DFT results

Crystal; Space group; Case; Method; Remark; Result
tetragonal O2 Si1; P41212, No. 92; α-cristobalite, uniaxial tension along [100], other stresses relaxed; r2SCAN; -; "distance between the Si-O neighbours that the load stretches most (at 0% tensile strain) 1.614 Å; distance between the Si-O neighbours that the load stretches most (at 1% tensile strain) 1.613 Å; distance between the Si-O neighbours that the load stretches most (at 2.5% tensile strain) 1.612 Å; distance between the Si-O neighbours that the load stretches most (at 5% tensile strain) 1.611 Å; distance between the Si-O neighbours that the load stretches most (at 6.2% tensile strain) 1.611 Å; distance between the Si-O neighbours that the load stretches most (at 6.9% tensile strain) 1.611 Å"
hydroxylated monoclinic HfO2(-111), with 2.3 terminal OH and 2.3 bridging OH per nm²; -; "Ta atom (in C8H24N4Ta; bonded to 4 N, and to 2 O of the surface) of the adsorbed product of the step O-H* + Ta(NMe2)5 → O-Ta(NMe2)4* + HNMe2, coverage 0.76 per nm²"; HSE06 ΔSCF on r2SCAN+rVV10 geometries; "not checked against measurements; the product may have lower forms; less sure for a transition metal in a compound"; core-level Ta 4f7/2 binding-energy shift (relative to Ta bonded to 5 N in gaseous Ta(NMe2)5) 0.84 eV